We ran DFT (r2SCAN) on Al4Co7IrTa4 in Immm, no. 71 (near configuration) and found that its shortest distance between the two Ir atoms is 2.963 Å.